| Crystal | System | Functional | Remark | Result |
|---|---|---|---|---|
| gas-phase silylation TiCpCl3 + SiH4 → Ti(SiH3)CpCl2 + HCl | - | PBE0-D3(BJ)//ωB97X-D3(BJ) | not checked against measurements | enthalpy of the singlet transition state relative to the separated reactants at 298 K 167.9 kJ mol⁻¹ |
| the gas-phase reaction SiMe3(NC4H8) + H2O → SiMe2(NC4H8)(OH) + CH4 | NC4H8: pyrrolidino | CCSD(T)//PBE0-D3(BJ) | not checked against measurements; the barrier from the reactants' complex may be much higher | one-step activation enthalpy at 298 K relative to the separated reactants 188.0 kJ mol⁻¹ |
| gas-phase reaction SiCl2(CH3)2 → SiCl(CH2)(CH3) + HCl | - | CCSD(T)//PBE0-D3(BJ) | the same calculation in ωB97M-V missed its lab check on main-group barriers | enthalpy of activation at 298 K for a single step 328.0 kJ mol⁻¹ |
| gas-phase protolysis Ir(EtCp)(chd) + CH3OH → Ir(CH3O)(chd) + EtCpH | EtCpH: 1-ethylcyclopentadiene, chd: 1,3-cyclohexadiene | PBE0-D3(BJ)//ωB97X-D3(BJ) | the same calculation in ωB97M-V missed its lab check on activation energies; the saddle lies below the separated products; part of the path wasn't followed, so the barrier may be higher | enthalpy of the singlet transition state relative to the separated reactants at 298 K 131.3 kJ mol⁻¹ |
| gas-phase reaction Hf(NMe2)3(OiPr) → Hf(NMe2)3(OH) + propene | - | CCSD(T)//PBE0-D3(BJ) | not checked against measurements | ΔH‡ (298 K), one step 275.2 kJ mol⁻¹ |
| gas-phase reaction Si(iBu)(OMe)3 → SiH(OMe)3 + Me2C=CH2 | - | ωB97M-V//PBE0-D3(BJ) | not checked against measurements | ΔH‡ (298 K), one step 300.6 kJ mol⁻¹; single-step barrier height in Gibbs free energy at 298 K and 1 bar 307 kJ mol⁻¹; single-step barrier height in Gibbs free energy at 500 K and 1 bar 309 kJ mol⁻¹; single-step barrier height in Gibbs free energy at 700 K and 1 bar 310 kJ mol⁻¹ |
| the gas-phase reaction Hf(N(CH3)2)4 → HfH(N(CH3)2)3 + CH3NCH2 | - | r²SCAN-D4//PBE0-D3(BJ) | the same calculation in ωB97M-V missed its lab check on main-group barriers; the saddle lies below the separated products | enthalpy of activation at 298 K for a single step 171.0 kJ mol⁻¹ |
| gas-phase reaction Ti(OMe)3(OEt) → Ti(OH)(OMe)3 + C2H4 | - | ωB97M(2)//PBE0-D3(BJ) | not checked against measurements | ΔH‡ (298 K), one step 263.3 kJ mol⁻¹ |
| gas-phase reaction CH3CH2SH + cyclo[OSiH2OSiH2OSiH2OSiH2] → CH3CH2SSiH2OSiH2OSiH2OSiH2OH | second reactant: a molecular model of a siloxane ring of four Si; surface modeled: silica | r²SCAN-D4//ωB97X-D3(BJ) | not checked against measurements | enthalpy of the singlet transition state relative to the separated reactants at 298 K 114.6 kJ mol⁻¹ |
| gas-phase reaction MoH2Cp2 + HOSiH2OSiH2OH → MoH(OSiH2OSiH2OH)Cp2 + H2 | second reactant: a molecular model of a pair of neighbouring silanols; surface modeled: silica | PBE0-D3(BJ)//ωB97X-D3(BJ) | not checked against measurements; a proton relay through the neighboring OH wasn't searched, and can be far lower | enthalpy of the singlet transition state relative to the separated reactants at 298 K 147.8 kJ mol⁻¹ |
| the gas-phase reaction ZnCl2 + H2S → ZnCl(SH) + HCl | - | ωB97M-V//PBE0-D3(BJ) | not checked against measurements; the barrier from the reactants' complex may be much higher | one-step activation enthalpy at 298 K relative to the separated reactants 35.0 kJ mol⁻¹; ΔG^‡ at 298 K, 1 bar for one step, referenced to isolated reactants 72 kJ mol⁻¹; ΔG^‡ at 500 K, 1 bar for one step, referenced to isolated reactants 97 kJ mol⁻¹; ΔG^‡ at 700 K, 1 bar for one step, referenced to isolated reactants 122 kJ mol⁻¹ |
| gas-phase reaction MoOBr3 + SiH4 → Mo(O)HBr2 + SiH3Br | - | PBE0-D3(BJ) | not checked against measurements | one-step activation enthalpy at 298 K relative to the separated reactants 42.9 kJ mol⁻¹; activation entropy ΔS‡ at 298 K and 1 bar, elementary step, referenced to the isolated reactants -152 J/(mol K) |
| the gas-phase reaction Si(CH3)2(N(CH3)2)2 + C6H5OH → Si(CH3)2(OC6H5)(N(CH3)2) + HN(CH3)2 | second reactant: a molecular model of a phenolic hydroxyl; surface modeled: an oxidised carbon mask, or a resist | PBE0-D3(BJ)//ωB97X-D3(BJ) | not checked against measurements; part of the path wasn't followed, so the barrier may be higher | enthalpy of the singlet transition state relative to the separated reactants at 298 K 45.7 kJ mol⁻¹ |
| the gas-phase reaction SiH3(nPr) → SiH2 + C3H8 | - | ωB97M-V//PBE0-D3(BJ) | this method missed its lab check | ΔH‡ (298 K), one step 292.9 kJ mol⁻¹; single-step barrier height in Gibbs free energy at 298 K and 1 bar 290 kJ mol⁻¹; single-step barrier height in Gibbs free energy at 500 K and 1 bar 289 kJ mol⁻¹; single-step barrier height in Gibbs free energy at 700 K and 1 bar 288 kJ mol⁻¹ |
| exchange reaction MoF₆(g) + SiH(CH₃)₃(g) → MoHF₅(g) + SiF(CH₃)₃(g) | - | PW6B95-D3(BJ)//ωB97X-D3(BJ) | not checked against measurements; part of the path wasn't followed, so the barrier may be higher | enthalpy of the singlet transition state relative to the separated reactants at 298 K 47.0 kJ mol⁻¹ |
| gas-phase reaction Mo(NEtMe)6 + H2O → Mo(NEtMe)5(OH) + HNEtMe | - | PBE0-D3(BJ) | not checked against measurements; the barrier from the reactants' complex may be much higher | one-step activation enthalpy at 298 K relative to the separated reactants 190.4 kJ mol⁻¹; activation entropy ΔS‡ at 298 K and 1 bar, elementary step, referenced to the isolated reactants -188 J/(mol K) |
| gas-phase reaction GeCl₄ + HCOOH → GeCl₃OCHO + HCl | - | PBE0-D3(BJ)//ωB97X-D3(BJ) | the same calculation in ωB97M-V missed its lab check on activation energies | enthalpy of the singlet transition state relative to the separated reactants at 298 K 65.3 kJ mol⁻¹ |
| exchange reaction WCl₆(g) + SiH₂I₂(g) → WCl₅I(g) + SiH₂ClI(g) | - | r²SCAN-D4//ωB97X-D3(BJ) | not checked against measurements | enthalpy of the singlet transition state relative to the separated reactants at 298 K 153.9 kJ mol⁻¹ |
| gas-phase reaction Mo(O)HF2 → MoOF + HF | - | ωB97M(2)//ωB97M-V | not checked against measurements; the saddle lies below the separated products; the products need a change of spin | ΔH‡ (298 K), one step 224.9 kJ mol⁻¹ |
| gas-phase reaction Ru(tmm)(CO)2 + Si(NH2)(OSiH3)3 → RuH(NHSi(OSiH3)3)(tmm)(CO)2 | second reactant: a molecular model of an amino group on oxide; surface modeled: silicon oxynitride; tmm: trimethylenemethane | ωB97M-V//ωB97X-D3(BJ) | not checked against measurements | ΔH‡(298 K) relative to separated reactants on the triplet surface 210.9 kJ mol⁻¹ |
| gas-phase reaction SiH3Br → SiH2 + HBr | - | r²SCAN-D4//PBE0-D3(BJ) | not checked against measurements; the saddle lies below the separated products | ΔH‡ (298 K), one step 298.9 kJ mol⁻¹ |
| gas-phase reaction VH4 + NH3 → VH3(NH2) + H2 | - | CCSD(T)//PBE0-D3(BJ) | not checked against measurements; a large T1 diagnostic; the reactants first form a complex; the barrier from the reactants' complex may be much higher | one-step activation enthalpy at 298 K relative to the separated reactants -60.7 kJ mol⁻¹ |
| gas-phase reaction Si(CH3)2(N(CH3)2)2 + HOSiH2OSiH2OH → Si(CH3)2(N(CH3)2)(OSiH2OSiH2OH) + HN(CH3)2 | path: proton relay through the neighboring OH; second reactant: a molecular model of a pair of neighbouring silanols; surface modeled: silica | r²SCAN-D4//ωB97X-D3(BJ) | not checked against measurements; the direct proton transfer may be lower; a far lower saddle may exist | enthalpy of the singlet transition state relative to the separated reactants at 298 K 51.4 kJ mol⁻¹ |
| exchange reaction SiH₃N(CH₃)₂(g) + SiCl₄(g) → SiH₂ClN(CH₃)₂(g) + SiHCl₃(g) | - | PW6B95-D3(BJ)//ωB97X-D3(BJ) | not checked against measurements | enthalpy of the singlet transition state relative to the separated reactants at 298 K 126.8 kJ mol⁻¹ |